Computed values

formula	space group	case	theory	remark	result
monoclinic Sn4PtS8Se2	Cm, No. 8	two-dimensional crystal, 1 ML	optB88-vdW	-	electron affinity 5.40 eV
L12 SnNi3	-	-	PBEsol+DMFT	-	largest lasting moment of a d shell in the paramagnet 0.092 μB; largest instantaneous moment of a d shell 0.986 μB; mass enhancement of the quasiparticles 1.600
Fe2NiGa	P4/mmm	neutral Fe-on-Ga antisite, 32-atom cell, from the pure elements	DFT (r2SCAN)	doubtful: it includes the strain energy of another functional's geometry	defect formation energy 0.80 eV
monoclinic ZrTeSe4	C2/m, No. 12	two-dimensional crystal, thickness of 2 layers	r²SCAN+D3(BJ)	doubtful	mean electron mass 0.17 electron masses
Rh3CuGa4	P4/mmm	-	DFT (r2SCAN)	-	density of states within about 0.4 eV of the Fermi level 0.333 states/eV per atom
trigonal Ba2Ag3In6	P31m, No. 157	-	r²SCAN+SOC	-	density of states within about 0.4 eV of the Fermi level 0.471 states/eV per atom
tetragonal CuHfP2	P4/nmm, No. 129	-	DFT (r2SCAN)	-	lattice constant a 3.581 Å; lattice constant c 9.235 Å
CaF2-type uranium dinitride	-	(111)-oriented surface, 15.1 Å thick	DFT (PBEsol)	-	ionization potential 5.40 eV
MgYScAl	F-43m	(110) surface, 10.0 Å film	hybrid DFT (HSE06)	-	theoretical band gap 0.00 eV
orthorhombic CsNaPtAs2	Cmcm, No. 63	(100)-oriented surface, 6.8 Å thick	HISS	-	theoretical band gap 1.47 eV
tetragonal BeCd3S4	I-42m, No. 121	-	hybrid DFT (HSE06)	-	energy of formation -0.85 eV per atom
orthorhombic lithium peroxide	Pnma, No. 62	(110)-oriented surface, 7.9 Å thick	r²SCAN+rVV10	-	surface energy 1.10 J/m²